Simulation summary

At the TASK level, a two-Si-backed N dangling-bond trap near the Si3N4-on-Si(001) interface (at a depth of 0.6 Å in the Si from interface 1) (remark: one site in one model; one charge is only metastable; the same calculation in HSE06 failed its lab check) shows an energy of the +1/0 charge transition level above the valence-band maximum of silicon of -0.88 eV.
At the TASK level, interstitial O near the interfaces of the HfO2/SiO2/Si(001) structure (upper (001) Si/SiO2 face, interface 1, 0.8 Å into Si, bonded to 2 Si (charge 0) or 2 Si (charge -2)) (remark: one site in one model; one charge is only metastable; the defect moves or rebonds away from this site; not converged with the cell's size; its depth differs with its charge; the same calculation in HSE06 missed its lab check) shows an energy of the 0/-1 charge transition level above the valence-band maximum of silicon of 5.42 eV and an energy of the -1/-2 charge transition level above the valence-band maximum of silicon of -3.68 eV.
According to HISS, an O dangling bond (backed by one Si) with added F near the interface of SiO2 on Si(001) (model 2) (3.8 Å into the amorphous SiO2 from interface 2) (remark: one site in one model; one charge is only metastable; a lower structure may be missing; the passivant doesn't stay bonded at the defect; the defect moves or rebonds away from this site; its depth differs with its charge; the same calculation in HSE06 missed its lab check) has an energy of the -1/-2 charge transition level above the valence-band maximum of silicon of 1.58 eV.